DFT results

Task: estimate the r²SCAN+D4 result for Li5CuI3Br3 (P31m).
Answer: total magnetic moment per atom 0.0 μB per atom

Task: estimate the r2SCAN result for NaSr2As2H (P3m1).
Answer: total magnetic moment per atom 0.0 μB per atom

Q: What does r2SCAN give for SrRh$_2$B$_2$ (Fddd)?
A: The total magnetic moment per atom is 0.0 μB per atom.

Task: estimate the r2SCAN result for NaBaLaCl$_6$ (P3).
Answer: total magnetic moment per atom 0.0 μB per atom

Task: estimate the PBEsol result for Ra$_2$SrCa (P4/mmm).
Answer: total magnetic moment per atom 0.0 μB per atom

Q: What does r2SCAN give for SrCoSn$_3$ (I4mm)?
A: The total magnetic moment per atom is 0.0 μB per atom.

Q: What does r2SCAN give for Nb$_3$Ge$_2$ (P4/mbm)?
A: The total magnetic moment per atom is 0.0 μB per atom.

Q: What does HSE06 give for CuBe$_2$BS$_4$ (I$\bar{4}$)?
A: The total magnetic moment per atom is 0.0 μB per atom.

Q: What does r²SCAN+U give for Li$_2$Ni$_2$TiO$_5$ (C2)?
A: The total magnetic moment per atom is 0.0 μB per atom.

Task: estimate the r2SCAN result for LuFe$_2$Ge$_2$ (I4/mmm).
Answer: total magnetic moment per atom 1.1 μB per atom

Q: What does r²SCAN+rVV10 give for Y$_3$Rh$_7$Si$_2$ (R$\bar{3}$m)?
A: The total magnetic moment per atom is 0.0 μB per atom.

Q: What does r²SCAN+rVV10 give for Ga$_2$GeS$_4$ (P$\bar{3}$m1)?
A: The total magnetic moment per atom is 0.0 μB per atom.

Task: estimate the r2SCAN result for Zr2Os5IrB (I4mm).
Answer: total magnetic moment per atom 0.0 μB per atom

Q: What does vdW-DF-cx give for TlBiTe$_2$ (R$\bar{3}$m)?
A: The total magnetic moment per atom is 0.0 μB per atom.

Task: estimate the PBEsol result for Li$_3$Ba$_4$Ge$_3$As$_2$ (Pmm2).
Answer: total magnetic moment per atom 0.0 μB per atom

Task: estimate the PBEsol result for Sr$_2$ThS$_3$ (P$\bar{3}$m1).
Answer: total magnetic moment per atom 0.0 μB per atom